Calculated properties

- ordered Ba₀.₅Sr₀.₂₅Ca₀.₂₅ (No. 8), Hf replacing Ca (Hf_Ca), 1 in 9: HSE06 hybrid DFT (remark: doubtful: a missing or small moment may come from starting with too little spin, or none) substitution energy 3.07 eV
- SrCaPb₂Te₄ (No. 10), Sn replacing Pb (Sn_Pb) (site 1 of 2), 1 in 8: r2SCAN meta-GGA substitution energy 0.65 eV